Relaxed structures from a DFT study of Sn substituting for Si at the (131) twin boundary in C54 TiSi2

They can include metastable forms and reference structures, such as a clean host or a free molecule. Learned potentials proposed many of the starting structures, and made any amorphous part.

A periodic cell (Si95SnTi48), relaxed in r2SCAN with the first 24 atoms held:
144
Lattice="6.2638 7.4844 0 -3.5063 7.4844 0 0 0 27.4326" pbc="T T T"
Ti 1.402 2.964 0.413
Si 0.336 5.353 0.404
Si -0.906 8.06 0.448
Si 3.979 8.061 0.448
Ti 2.78 10.448 0.413
Si 1.715 12.837 0.404
Si 0.205 0.773 0.925
Si 1.583 8.257 0.925
Ti -2.142 5.871 0.962
Ti 2.743 5.87 0.962
Si -1.057 3.393 1.124
Si 0.322 10.877 1.124
Si 1.327 4.375 25.55
Ti 0.109 6.912 25.626
Ti 4.994 6.912 25.626
Si 2.706 11.86 25.55
Si -0.995 9.371 25.68
Si 3.89 9.371 25.68
Si -2.344 6.435 25.895
Si 2.541 6.435 25.895
Si 0.037 1.687 26.008
Si 1.417 9.171 26.008
Ti -1.098 4.062 26.09
Ti 0.281 11.545 26.09
Ti 0.244 6.968 2.618
Ti 5.129 6.969 2.619
Si 1.446 4.495 2.725
Si -0.929 9.427 2.661
Si 3.955 9.427 2.662
Si 2.825 11.981 2.727
Ti 0.142 2.37 3.229
Si -1.005 4.826 3.227
Si 3.881 4.827 3.225
Ti 1.521 9.855 3.228
Si -2.204 7.362 3.288
Si 2.68 7.363 3.289
Ti 2.591 3.507 4.978
Si 1.413 5.98 4.951
Si 0.259 8.511 4.998
Si 5.144 8.514 5.003
Ti 3.969 10.994 4.981
Si 2.792 13.47 4.956
Ti -1.03 6.374 5.526
Ti 3.853 6.376 5.529
Si -2.189 8.846 5.495
Si 2.697 8.849 5.498
Si 0.149 3.89 5.561
Si 1.527 11.378 5.558
Si -1.132 2.488 7.207
Ti 1.425 7.489 7.241
Si 0.247 9.97 7.19
Si -2.298 5.032 7.283
Si 2.582 5.026 7.278
Ti -3.46 7.505 7.251
Ti 1.31 2.883 7.826
Si 0.137 5.365 7.786
Si -1.017 7.897 7.843
Ti 2.686 10.373 7.826
Si 1.517 12.864 7.778
Si 3.864 7.893 7.859
Si 0.012 1.529 9.55
Ti -1.129 4.017 9.515
Si -2.292 6.534 9.517
Si 2.594 6.484 9.517
Si 1.388 8.963 9.476
Ti 0.236 11.501 9.484
Si 2.725 11.969 10.041
Si 1.312 4.396 10.12
Ti 0.141 6.858 10.124
Si -1.053 9.364 10.079
Si 3.825 9.369 10.07
Ti 5.021 6.878 10.159
Si 0.026 3.08 11.82
Si -1.145 5.596 11.948
Ti -2.293 8.043 11.906
Ti 2.627 7.992 11.932
Sn 1.392 10.509 11.857
Si 3.718 5.624 12.013
Si 5.064 8.522 12.21
Si 1.309 5.772 12.283
Si 0.125 8.253 12.271
Si 2.707 13.267 12.294
Ti 2.373 3.42 12.415
Ti 3.916 10.918 12.412
Ti -0.018 4.528 14.132
Si 1.046 2.12 14.152
Si -1.219 6.911 14.193
Si 3.687 6.915 14.204
Ti 1.371 12.041 14.201
Si 2.497 9.637 14.251
Si 1.189 6.73 14.621
Si 2.574 14.216 14.648
Ti 0.046 9.128 14.661
Ti 4.927 9.104 14.716
Si 2.441 4.114 14.859
Si 3.839 11.617 14.86
Si -1.182 5.547 16.422
Si 3.696 5.551 16.412
Ti -2.36 8.008 16.361
Ti 2.522 8.003 16.361
Si -0.057 2.999 16.466
Si 1.317 10.479 16.488
Ti 1.247 5.118 16.971
Si 0.089 7.617 17.014
Si 4.973 7.612 17.035
Si -1.115 10.149 16.957
Si 3.771 10.149 16.97
Ti 2.627 12.609 16.968
Si -0.031 1.504 18.701
Ti -1.206 3.98 18.723
Si -2.385 6.462 18.746
Si 2.501 6.46 18.746
Si 1.35 8.985 18.698
Ti 0.17 11.46 18.721
Si 0.064 6.128 19.233
Si 4.947 6.123 19.236
Si 1.235 3.592 19.299
Ti -1.092 8.598 19.261
Ti 3.793 8.596 19.267
Si 2.614 11.076 19.303
Si 2.51 4.994 20.941
Si 3.887 12.48 20.943
Ti 1.331 7.464 20.994
Ti 6.215 7.465 20.995
Si 0.167 9.938 21.025
Si 5.054 9.94 21.026
Si 1.236 2.109 21.524
Si 2.615 9.594 21.524
Ti 0.069 4.597 21.553
Si -1.11 7.074 21.589
Si 3.776 7.073 21.591
Ti 1.448 12.079 21.556
Ti 2.506 3.461 23.25
Si 1.354 5.949 23.283
Si 0.159 8.465 23.253
Si 5.044 8.465 23.253
Ti 3.885 10.946 23.251
Si 2.733 13.433 23.283
Si 0.06 3.074 23.839
Si -1.078 5.59 23.776
Si 3.806 5.59 23.777
Si 1.439 10.558 23.84
Ti -2.278 8.087 23.871
Ti 2.607 8.087 23.87

A periodic cell (Si95SnTi48), relaxed in r2SCAN with the first 24 atoms held:
144
Lattice="6.2638 7.4844 0 -3.5063 7.4844 0 0 0 27.4326" pbc="T T T"
Ti 1.402 2.964 0.413
Si 0.336 5.353 0.404
Si -0.906 8.06 0.448
Si 3.979 8.061 0.448
Ti 2.78 10.448 0.413
Si 1.715 12.837 0.404
Si 0.205 0.773 0.925
Si 1.583 8.257 0.925
Ti -2.142 5.871 0.962
Ti 2.743 5.87 0.962
Si -1.057 3.393 1.124
Si 0.322 10.877 1.124
Si 1.327 4.375 25.55
Ti 0.109 6.912 25.626
Ti 4.994 6.912 25.626
Si 2.706 11.86 25.55
Si -0.995 9.371 25.68
Si 3.89 9.371 25.68
Si -2.344 6.435 25.895
Si 2.541 6.435 25.895
Si 0.037 1.687 26.008
Si 1.417 9.171 26.008
Ti -1.098 4.062 26.09
Ti 0.281 11.545 26.09
Ti 0.251 6.971 2.617
Ti 5.135 6.972 2.616
Si 1.453 4.5 2.725
Si -0.922 9.43 2.661
Si 3.962 9.43 2.66
Si 2.831 11.984 2.724
Ti 0.15 2.375 3.219
Si -0.996 4.831 3.217
Si 3.889 4.832 3.22
Ti 1.529 9.859 3.221
Si -2.197 7.367 3.28
Si 2.688 7.367 3.283
Si 2.806 13.477 4.949
Ti 2.606 3.517 4.974
Si 1.43 5.994 4.951
Si 0.276 8.52 4.995
Si 5.159 8.521 4.992
Ti 3.983 11.002 4.971
Si 0.163 3.902 5.541
Ti -1.016 6.385 5.51
Ti 3.871 6.386 5.516
Si -2.17 8.856 5.481
Si 2.715 8.857 5.489
Si 1.542 11.388 5.55
Si -1.109 2.507 7.189
Ti -3.439 7.517 7.234
Ti 1.45 7.514 7.242
Si 0.273 9.985 7.191
Si -2.274 5.045 7.268
Si 2.614 5.042 7.273
Ti 1.334 2.904 7.792
Si 0.169 5.383 7.756
Si -0.997 7.904 7.822
Si 3.888 7.911 7.835
Ti 2.711 10.39 7.805
Si 1.544 12.878 7.775
Si 0.042 1.559 9.513
Ti -1.094 4.052 9.489
Si -2.273 6.528 9.49
Si 2.633 6.507 9.49
Si 1.433 9.031 9.534
Ti 0.279 11.516 9.496
Si -1.046 9.395 10.002
Si 3.878 9.427 10.027
Si 1.35 4.422 10.092
Ti 0.173 6.861 10.083
Si 2.736 11.929 10.073
Ti 5.058 6.912 10.155
Si 0.073 3.129 11.783
Ti -2.279 8.037 11.821
Ti 2.806 8.041 11.819
Si 1.47 10.726 11.758
Si -1.119 5.591 11.938
Si 3.781 5.602 11.964
Si 5.155 8.58 12.202
Si 1.375 5.787 12.296
Sn 0.279 8.453 12.325
Si 2.736 13.285 12.314
Ti 2.483 3.451 12.383
Ti 3.874 10.906 12.378
Si 1.016 2.083 14.091
Ti -0.035 4.505 14.122
Si 2.376 9.559 14.093
Ti 1.342 11.989 14.136
Si -1.284 6.89 14.201
Si 3.61 6.915 14.159
Si 1.135 6.664 14.743
Ti 4.864 9.087 14.714
Si 2.507 14.185 14.684
Si 2.412 4.054 14.874
Ti -0.029 9.094 14.867
Si 3.794 11.548 14.854
Si -1.211 5.511 16.404
Si 3.664 5.535 16.391
Ti -2.39 7.992 16.368
Ti 2.486 7.994 16.375
Si -0.087 2.978 16.458
Si 1.302 10.478 16.503
Ti 1.218 5.098 16.991
Si 4.939 7.598 17.037
Si -1.152 10.144 17.003
Si 3.748 10.136 16.966
Ti 2.601 12.597 16.97
Si 0.055 7.572 17.079
Si -0.048 1.495 18.702
Ti -1.228 3.963 18.726
Si -2.401 6.446 18.748
Si 1.324 8.979 18.718
Ti 0.15 11.458 18.739
Si 2.482 6.449 18.755
Si 4.933 6.119 19.24
Si 1.212 3.582 19.318
Si 0.045 6.107 19.258
Ti -1.114 8.582 19.289
Ti 3.773 8.588 19.273
Si 2.595 11.073 19.306
Si 3.875 12.47 20.947
Si 2.494 4.99 20.952
Ti 1.318 7.457 21.005
Ti 6.204 7.457 20.998
Si 0.157 9.93 21.035
Si 5.04 9.931 21.028
Si 1.224 2.101 21.537
Si 2.604 9.587 21.533
Ti 0.055 4.586 21.57
Si -1.122 7.063 21.602
Si 3.765 7.067 21.595
Ti 1.435 12.074 21.563
Ti 2.499 3.458 23.257
Si 1.347 5.945 23.29
Si 0.152 8.46 23.26
Si 5.037 8.46 23.258
Ti 3.878 10.942 23.254
Si 2.725 13.429 23.286
Si 0.053 3.07 23.845
Si -1.085 5.586 23.782
Si 3.801 5.587 23.78
Si 1.433 10.555 23.843
Ti -2.285 8.083 23.875
Ti 2.601 8.084 23.874

A periodic cell (Si95SnTi48), relaxed in r2SCAN with the first 24 atoms held:
144
Lattice="6.2638 7.4844 0 -3.5063 7.4844 0 0 0 27.4326" pbc="T T T"
Ti 1.402 2.964 0.413
Si 0.336 5.353 0.404
Si -0.906 8.06 0.448
Si 3.979 8.061 0.448
Ti 2.78 10.448 0.413
Si 1.715 12.837 0.404
Si 0.205 0.773 0.925
Si 1.583 8.257 0.925
Ti -2.142 5.871 0.962
Ti 2.743 5.87 0.962
Si -1.057 3.393 1.124
Si 0.322 10.877 1.124
Si 1.327 4.375 25.55
Ti 0.109 6.912 25.626
Ti 4.994 6.912 25.626
Si 2.706 11.86 25.55
Si -0.995 9.371 25.68
Si 3.89 9.371 25.68
Si -2.344 6.435 25.895
Si 2.541 6.435 25.895
Si 0.037 1.687 26.008
Si 1.417 9.171 26.008
Ti -1.098 4.062 26.09
Ti 0.281 11.545 26.09
Ti 0.249 6.969 2.616
Ti 5.133 6.968 2.615
Si 1.451 4.496 2.724
Si -0.924 9.427 2.66
Si 3.96 9.427 2.659
Si 2.829 11.981 2.723
Ti 0.148 2.371 3.219
Si -0.998 4.828 3.218
Si 3.886 4.828 3.222
Ti 1.527 9.856 3.222
Si -2.2 7.363 3.281
Si 2.686 7.364 3.285
Si 2.8 13.47 4.947
Ti 2.601 3.511 4.975
Si 1.425 5.987 4.951
Si 0.271 8.513 4.994
Si 5.154 8.514 4.99
Ti 3.977 10.995 4.97
Si 0.157 3.895 5.543
Ti -1.021 6.375 5.508
Ti 3.865 6.379 5.521
Si -2.176 8.847 5.479
Si 2.708 8.851 5.491
Si 1.537 11.381 5.553
Si -1.118 2.489 7.186
Ti -3.447 7.505 7.232
Ti 1.443 7.506 7.242
Si 0.268 9.976 7.194
Si -2.284 5.033 7.264
Si 2.604 5.035 7.277
Ti 1.325 2.891 7.785
Si 0.155 5.378 7.762
Si -1.007 7.891 7.819
Si 3.883 7.899 7.845
Ti 2.707 10.378 7.811
Si 1.537 12.863 7.783
Si 0.038 1.539 9.508
Ti -1.123 4.021 9.478
Si -2.28 6.498 9.483
Si 2.616 6.509 9.508
Si 1.431 9.017 9.531
Ti 0.265 11.508 9.502
Si -1.02 9.373 9.986
Si 1.323 4.411 10.064
Ti 0.159 6.883 10.115
Ti 5.052 6.891 10.143
Si 3.859 9.381 10.051
Si 2.712 11.897 10.104
Si 0.038 3.101 11.74
Ti -2.202 8.038 11.788
Si 1.446 10.585 11.808
Si -1.133 5.582 11.91
Si 3.765 5.57 11.945
Ti 2.677 8.038 11.888
Ti 2.473 3.368 12.25
Si 0.242 8.525 12.158
Si 5.141 8.53 12.228
Si 1.336 5.78 12.251
Si 2.735 13.301 12.287
Ti 3.862 10.899 12.377
Si 0.953 2 13.988
Ti -0.116 4.502 14.073
Si -1.287 6.903 14.116
Si 2.393 9.582 14.104
Ti 1.435 12.009 14.103
Si 3.648 6.896 14.165
Si 1.117 6.725 14.627
Ti -0.008 9.05 14.687
Ti 4.851 9.084 14.731
Si 2.53 14.177 14.7
Sn 2.422 4.152 14.791
Si 3.8 11.541 14.862
Ti -2.38 8.005 16.342
Si -0.077 2.998 16.441
Si -1.21 5.546 16.367
Ti 2.493 7.999 16.351
Si 3.707 5.604 16.55
Si 1.296 10.466 16.452
Ti 1.206 5.132 17.029
Si 0.062 7.592 17.039
Si 4.963 7.644 17.036
Si 3.745 10.137 16.976
Ti 2.613 12.592 16.974
Si -1.134 10.085 17.061
Si -0.037 1.506 18.711
Ti -1.22 3.977 18.716
Si -2.398 6.457 18.74
Si 1.336 8.983 18.702
Ti 0.158 11.457 18.738
Si 2.48 6.467 18.781
Si 4.938 6.124 19.247
Si 1.218 3.591 19.324
Si 0.044 6.125 19.251
Ti -1.105 8.586 19.287
Ti 3.784 8.597 19.278
Si 2.602 11.071 19.305
Si 3.881 12.479 20.942
Si 2.499 4.994 20.955
Ti 1.322 7.465 21.006
Ti 6.208 7.464 20.998
Si 0.161 9.938 21.035
Si 5.046 9.94 21.029
Si 1.229 2.108 21.537
Si 2.609 9.594 21.529
Ti 0.06 4.594 21.568
Si -1.119 7.071 21.6
Si 3.769 7.074 21.6
Ti 1.441 12.079 21.562
Ti 2.502 3.461 23.257
Si 1.349 5.948 23.291
Si 0.154 8.463 23.262
Si 5.04 8.465 23.258
Ti 3.88 10.947 23.253
Si 2.728 13.433 23.286
Si 0.055 3.073 23.844
Si -1.083 5.589 23.781
Si 3.803 5.589 23.78
Si 1.435 10.558 23.842
Ti -2.283 8.086 23.875
Ti 2.603 8.087 23.873

A periodic cell (Si95SnTi48), relaxed in r2SCAN with the first 24 atoms held:
144
Lattice="6.2638 7.4844 0 -3.5063 7.4844 0 0 0 27.4326" pbc="T T T"
Ti 1.402 2.964 0.413
Si 0.336 5.353 0.404
Si -0.906 8.06 0.448
Si 3.979 8.061 0.448
Ti 2.78 10.448 0.413
Si 1.715 12.837 0.404
Si 0.205 0.773 0.925
Si 1.583 8.257 0.925
Ti -2.142 5.871 0.962
Ti 2.743 5.87 0.962
Si -1.057 3.393 1.124
Si 0.322 10.877 1.124
Si 1.327 4.375 25.55
Ti 0.109 6.912 25.626
Ti 4.994 6.912 25.626
Si 2.706 11.86 25.55
Si -0.995 9.371 25.68
Si 3.89 9.371 25.68
Si -2.344 6.435 25.895
Si 2.541 6.435 25.895
Si 0.037 1.687 26.008
Si 1.417 9.171 26.008
Ti -1.098 4.062 26.09
Ti 0.281 11.545 26.09
Ti 0.247 6.972 2.618
Ti 5.133 6.973 2.62
Si 1.449 4.5 2.725
Si -0.926 9.43 2.661
Si 3.96 9.431 2.663
Si 2.828 11.986 2.727
Ti 0.147 2.375 3.224
Si -1 4.831 3.221
Si 3.886 4.832 3.221
Ti 1.525 9.86 3.223
Si -2.2 7.368 3.288
Si 2.684 7.368 3.285
Ti 2.599 3.516 4.975
Si 1.422 5.993 4.952
Si 0.267 8.519 4.995
Si 5.152 8.525 5
Ti 3.978 11.004 4.978
Si 2.802 13.479 4.958
Ti -1.021 6.383 5.522
Ti 3.864 6.387 5.518
Si -2.178 8.855 5.492
Si 2.705 8.86 5.488
Si 0.158 3.904 5.551
Si 1.536 11.388 5.552
Si -1.117 2.515 7.198
Ti 1.437 7.516 7.243
Si 0.264 9.978 7.189
Si -2.282 5.044 7.283
Si 2.602 5.041 7.268
Ti -3.449 7.522 7.254
Ti 1.329 2.905 7.808
Si 0.154 5.384 7.782
Si -1.006 7.905 7.845
Si 3.878 7.93 7.834
Ti 2.697 10.392 7.817
Si 1.536 12.872 7.776
Si 0.042 1.574 9.531
Ti -1.124 4.037 9.512
Si -2.269 6.509 9.512
Si 2.603 6.523 9.453
Si 1.412 9.027 9.54
Ti 0.258 11.491 9.474
Si -1.036 9.38 10.041
Si 3.844 9.389 10.046
Si 1.33 4.414 10.115
Ti 0.155 6.885 10.132
Ti 5.087 6.938 10.073
Si 2.693 11.904 10.135
Si 0.028 3.105 11.818
Si 1.427 10.513 11.849
Si -1.126 5.566 11.917
Sn 3.764 5.585 11.928
Ti -2.243 8.066 11.883
Ti 2.617 8.107 11.924
Si 0.187 8.489 12.196
Si 5.091 8.541 12.183
Si 1.23 5.819 12.323
Ti 2.422 3.345 12.4
Ti 3.848 10.899 12.381
Si 2.833 13.303 12.372
Si 1.027 2.092 14.142
Ti -0.029 4.508 14.14
Si -1.244 6.906 14.181
Si 2.428 9.595 14.159
Ti 1.385 11.979 14.196
Si 3.641 6.946 14.285
Si 1.157 6.7 14.682
Ti 0.013 9.09 14.697
Ti 4.9 9.094 14.711
Si 2.539 14.184 14.703
Si 2.434 4.082 14.847
Si 3.823 11.551 14.864
Si -1.203 5.533 16.401
Si 3.678 5.514 16.425
Ti -2.378 7.991 16.369
Ti 2.499 7.989 16.389
Si -0.068 2.978 16.468
Si 1.308 10.451 16.482
Ti 1.228 5.102 16.972
Si 0.063 7.594 17.034
Si 4.955 7.595 17.042
Si -1.127 10.133 16.964
Si 3.759 10.129 16.971
Ti 2.611 12.584 16.969
Si -0.042 1.491 18.702
Ti -1.219 3.964 18.723
Si -2.397 6.446 18.745
Si 1.335 8.971 18.705
Ti 0.158 11.444 18.727
Si 2.487 6.441 18.752
Si 0.051 6.111 19.241
Si 4.936 6.106 19.244
Si 1.221 3.579 19.302
Ti -1.106 8.583 19.272
Ti 3.781 8.582 19.273
Si 2.602 11.062 19.303
Si 2.501 4.983 20.945
Si 3.879 12.469 20.943
Ti 1.323 7.454 20.997
Ti 6.208 7.455 20.995
Si 0.159 9.927 21.028
Si 5.045 9.929 21.026
Si 1.229 2.1 21.529
Si 2.608 9.584 21.528
Ti 0.061 4.586 21.559
Si -1.118 7.063 21.593
Si 3.768 7.062 21.595
Ti 1.44 12.069 21.56
Ti 2.502 3.455 23.252
Si 1.35 5.942 23.285
Si 0.155 8.458 23.255
Si 5.04 8.459 23.255
Ti 3.88 10.94 23.252
Si 2.728 13.428 23.284
Si 0.056 3.069 23.842
Si -1.082 5.585 23.779
Si 3.803 5.585 23.779
Si 1.435 10.554 23.842
Ti -2.282 8.083 23.872
Ti 2.604 8.082 23.872

A slab (Si95SnTi48), relaxed in r2SCAN with the first 24 atoms held:
144
Lattice="6.2638 7.4844 0 -3.5063 7.4844 0 0 0 38.73" pbc="T T F"
Si 1.315 4.378 17.936
Si 2.694 11.862 17.936
Ti 0.093 6.913 18.009
Ti 4.978 6.913 18.009
Si -1.007 9.375 18.069
Si 3.877 9.375 18.069
Si -2.359 6.437 18.291
Si 2.526 6.437 18.291
Si 0.026 1.689 18.4
Si 1.405 9.173 18.4
Ti -1.11 4.064 18.481
Ti 0.269 11.548 18.481
Ti 1.395 2.971 20.236
Si 0.334 5.364 20.227
Ti 2.774 10.455 20.236
Si 1.713 12.848 20.227
Si -0.907 8.068 20.274
Si 3.978 8.069 20.274
Si 0.205 0.783 20.758
Ti -2.143 5.876 20.789
Ti 2.742 5.876 20.789
Si 1.584 8.267 20.758
Si -1.062 3.403 20.951
Si 0.317 10.887 20.951
Sn 3.543 7.006 5.841
Si 1.112 1.925 6.508
Ti -0.037 4.436 6.548
Si -1.298 7.002 6.529
Ti 1.363 11.912 6.527
Si 2.477 9.521 6.564
Si 2.556 14.163 7.043
Si 2.408 4.009 7.086
Si 1.072 6.641 7.088
Ti 0.056 9.122 7.106
Ti 4.974 9.186 7.119
Si 3.79 11.541 7.113
Si 3.662 5.55 8.662
Si -1.215 5.551 8.722
Ti 2.463 7.979 8.741
Si -0.025 2.976 8.834
Ti -2.41 7.974 8.798
Si 1.34 10.457 8.83
Ti 1.227 5.123 9.315
Si 4.906 7.596 9.343
Si -1.11 10.134 9.298
Si 3.773 10.137 9.299
Ti 2.593 12.614 9.308
Si 0.037 7.603 9.392
Si -0.065 1.488 11.053
Ti -1.225 3.972 11.082
Si -2.403 6.449 11.102
Si 2.485 6.463 11.086
Si 1.318 8.987 11.053
Ti 0.153 11.465 11.067
Si 0.044 6.114 11.614
Si 4.928 6.127 11.595
Ti 3.763 8.594 11.647
Si 1.219 3.586 11.66
Ti -1.122 8.589 11.651
Si 2.594 11.078 11.656
Si 2.491 4.99 13.305
Si 3.869 12.472 13.313
Ti 1.315 7.464 13.361
Ti 6.198 7.461 13.362
Si 0.149 9.938 13.392
Si 5.034 9.935 13.397
Si 1.216 2.108 13.899
Ti 0.052 4.592 13.931
Si 2.595 9.596 13.899
Ti 1.429 12.078 13.929
Si -1.127 7.069 13.968
Si 3.758 7.068 13.965
Ti 2.49 3.462 15.625
Si 0.143 8.469 15.631
Si 5.028 8.466 15.632
Ti 3.869 10.945 15.627
Si 1.339 5.949 15.658
Si 2.718 13.432 15.659
Si 0.044 3.075 16.224
Si -1.095 5.59 16.16
Si 3.79 5.591 16.16
Si 1.422 10.561 16.223
Ti -2.293 8.087 16.256
Ti 2.592 8.088 16.254
Ti 0.247 6.984 22.455
Ti 5.132 6.984 22.455
Si -0.931 9.443 22.499
Si 3.954 9.443 22.5
Si 1.446 4.512 22.565
Si 2.825 11.997 22.565
Ti 0.142 2.383 23.061
Si -1.002 4.841 23.062
Si 3.883 4.841 23.062
Si -2.202 7.376 23.122
Si 2.683 7.376 23.123
Ti 1.521 9.868 23.061
Ti 2.594 3.526 24.824
Si 1.421 5.994 24.792
Si 0.265 8.53 24.841
Si 5.15 8.53 24.842
Ti 3.972 11.01 24.824
Si 2.8 13.479 24.792
Si -2.18 8.864 25.34
Si 2.705 8.864 25.34
Si 0.153 3.91 25.411
Ti -1.021 6.394 25.377
Ti 3.864 6.394 25.377
Si 1.532 11.394 25.411
Si -1.116 2.518 27.072
Si -2.292 5.047 27.125
Si 2.593 5.047 27.125
Ti -3.456 7.523 27.082
Ti 1.428 7.523 27.082
Si 0.263 10.002 27.072
Si 0.148 5.389 27.642
Si 1.527 12.873 27.642
Ti 1.329 2.906 27.659
Si -1.017 7.915 27.688
Si 3.868 7.915 27.688
Ti 2.707 10.39 27.659
Si 0.065 1.583 29.441
Ti -1.116 4.065 29.435
Si -2.295 6.533 29.37
Si 2.59 6.533 29.37
Si 1.444 9.068 29.441
Ti 0.263 11.55 29.435
Ti 0.144 6.908 29.94
Ti 5.029 6.907 29.94
Si -0.979 9.385 29.92
Si 3.905 9.385 29.92
Si 1.331 4.483 30.039
Si 2.71 11.968 30.039
Si 0.065 2.946 31.633
Ti -2.279 8.081 31.645
Ti 2.605 8.081 31.644
Si 1.444 10.431 31.633
Si -1.158 5.634 31.718
Si 3.726 5.635 31.718
Ti 2.522 3.412 32.197
Si 1.284 5.927 32.206
Si 0.14 8.349 32.238
Si 5.025 8.349 32.238
Ti 3.901 10.896 32.197
Si 2.663 13.411 32.205

A slab (Si95SnTi48), relaxed in r2SCAN with the first 24 atoms held:
144
Lattice="6.2638 7.4844 0 -3.5063 7.4844 0 0 0 38.73" pbc="T T F"
Si 1.315 4.378 17.936
Si 2.694 11.862 17.936
Ti 0.093 6.913 18.009
Ti 4.978 6.913 18.009
Si -1.007 9.375 18.069
Si 3.877 9.375 18.069
Si -2.359 6.437 18.291
Si 2.526 6.437 18.291
Si 0.026 1.689 18.4
Si 1.405 9.173 18.4
Ti -1.11 4.064 18.481
Ti 0.269 11.548 18.481
Ti 1.395 2.971 20.236
Si 0.334 5.364 20.227
Ti 2.774 10.455 20.236
Si 1.713 12.848 20.227
Si -0.907 8.068 20.274
Si 3.978 8.069 20.274
Si 0.205 0.783 20.758
Ti -2.143 5.876 20.789
Ti 2.742 5.876 20.789
Si 1.584 8.267 20.758
Si -1.062 3.403 20.951
Si 0.317 10.887 20.951
Si 1.093 1.936 6.495
Ti -0.034 4.476 6.538
Si -1.267 6.989 6.533
Si 3.618 6.989 6.534
Si 2.471 9.42 6.495
Ti 1.345 11.96 6.538
Si 1.173 6.691 7.026
Si 2.551 14.175 7.026
Si 2.394 4.011 7.105
Ti 0.053 9.141 7.096
Ti 4.938 9.141 7.096
Si 3.773 11.495 7.105
Si -1.223 5.548 8.695
Si 3.662 5.548 8.695
Si -0.027 2.968 8.813
Ti -2.409 7.976 8.79
Ti 2.476 7.976 8.791
Si 1.352 10.452 8.813
Ti 1.215 5.13 9.306
Si -1.108 10.134 9.293
Si 3.777 10.134 9.293
Ti 2.594 12.614 9.306
Si 0.037 7.598 9.37
Si 4.922 7.598 9.37
Si -0.063 1.495 11.052
Ti -1.227 3.973 11.074
Si -2.404 6.454 11.095
Si 2.481 6.454 11.095
Si 1.316 8.979 11.052
Ti 0.152 11.457 11.074
Si 0.042 6.115 11.611
Si 4.927 6.115 11.611
Ti -1.122 8.591 11.649
Ti 3.763 8.591 11.649
Si 1.215 3.588 11.653
Si 2.594 11.073 11.653
Si 2.49 4.987 13.308
Si 3.869 12.472 13.308
Ti 1.314 7.462 13.361
Ti 6.199 7.462 13.361
Si 0.15 9.935 13.394
Si 5.035 9.936 13.394
Si 1.216 2.11 13.899
Ti 0.051 4.591 13.931
Si 2.595 9.594 13.899
Ti 1.429 12.076 13.931
Si -1.128 7.067 13.966
Si 3.757 7.067 13.966
Ti 2.49 3.461 15.626
Si 0.143 8.467 15.631
Si 5.027 8.467 15.631
Ti 3.869 10.945 15.626
Si 1.339 5.949 15.657
Si 2.718 13.433 15.658
Si 0.044 3.076 16.224
Si -1.095 5.59 16.16
Si 3.79 5.59 16.16
Si 1.423 10.56 16.224
Ti -2.293 8.087 16.256
Ti 2.592 8.087 16.256
Ti 0.247 6.985 22.456
Ti 5.132 6.983 22.454
Si -0.931 9.443 22.5
Si 3.955 9.443 22.499
Si 1.446 4.513 22.566
Si 2.825 11.996 22.565
Ti 0.142 2.384 23.061
Si -1.002 4.842 23.062
Si 3.883 4.841 23.062
Si -2.202 7.376 23.122
Si 2.683 7.376 23.123
Ti 1.52 9.867 23.061
Ti 2.594 3.526 24.824
Si 1.421 5.995 24.792
Si 0.267 8.53 24.843
Si 5.152 8.529 24.841
Ti 3.973 11.011 24.824
Si 2.8 13.478 24.791
Si -2.178 8.864 25.34
Si 2.706 8.864 25.339
Si 0.153 3.911 25.411
Ti -1.022 6.394 25.375
Ti 3.864 6.392 25.373
Si 1.531 11.394 25.413
Si -1.116 2.517 27.069
Si -2.292 5.046 27.125
Si 2.591 5.048 27.123
Ti -3.454 7.522 27.081
Ti 1.43 7.524 27.086
Si 0.262 9.997 27.078
Si 0.15 5.395 27.644
Si 1.528 12.87 27.64
Ti 1.33 2.902 27.657
Si -1.013 7.913 27.692
Si 3.871 7.911 27.683
Ti 2.706 10.388 27.661
Si 0.063 1.582 29.425
Ti -1.118 4.072 29.423
Si -2.29 6.537 29.363
Si 2.592 6.534 29.362
Ti 0.258 11.546 29.438
Si 1.44 9.063 29.454
Ti 5.035 6.91 29.938
Si -0.993 9.377 29.943
Si 3.913 9.398 29.912
Si 1.325 4.46 29.99
Ti 0.145 6.914 29.978
Si 2.715 11.97 30.038
Si 0.056 2.947 31.602
Ti -2.339 8.064 31.644
Ti 2.643 8.076 31.626
Si 1.456 10.434 31.575
Si -1.191 5.642 31.738
Si 3.762 5.633 31.721
Si 1.326 5.827 32.129
Ti 2.505 3.43 32.18
Si 5.018 8.347 32.231
Ti 3.903 10.888 32.197
Si 2.652 13.382 32.208
Sn 0.125 8.192 32.875
